First-principles data

r²SCAN run on ordered Ge0.25Si0.75 [P-4m2, no. 115], substitutional niobium on the silicon site, ordered alloy, Wyckoff 2g, site coordination 2 Si + 2 Ge, d_avg = 2.38 Å finished: distance of the Nb atom from the lattice site, charge 0 = 0.01 Å